SiMe2(NMe2)2 adsorbed on α-cristobalite SiO2(101) with 4.9 F per nm², coverage 0.61 per nm², intact by r²SCAN+rVV10 -> shortest N-Si bond length between adsorbate and surface 2.04 angstrom, largest-magnitude change in Si-N bond length on adsorption (signed) 0.149 angstrom, largest-magnitude change in C-N bond length on adsorption (signed) 0.047 angstrom, largest-magnitude change in Si-C bond length on adsorption (signed) -0.017 angstrom
SiI2N(C(CH3)(NCH(CH3)2))(CH(CH3)2)/CoSi2(110) (Co/Si-terminated) by rev-vdW-DF2 -> minimum adsorbate–surface N–Si distance 1.95 angstrom, minimum adsorbate–surface Si–Co distance 2.17 angstrom, shortest Si(adsorbate)–Si(surface) bond length 2.85 angstrom, minimum adsorbate–surface I–Co distance 2.63 angstrom, largest C-C bond length inside the adsorbate 1.53 angstrom, d_max(C-N) within the adsorbate 1.50 angstrom
SiH3N(CH3)2 adsorbed on Si-terminated NbSi2(10-12) with 13.7 × 10¹⁴ atoms/cm² of predeposited Si, 1.53 nm² cell by rev-vdW-DF2 (remark: the surface itself rearranges; the layer has a lower arrangement that the search missed) -> minimum adsorbate–surface N–Si distance 2.02 angstrom, carbon–nitrogen bond length in the adsorbate 1.50 angstrom, nitrogen–silicon bond length in the adsorbate 1.84 angstrom, d_max(Si-H) within the adsorbate 1.49 angstrom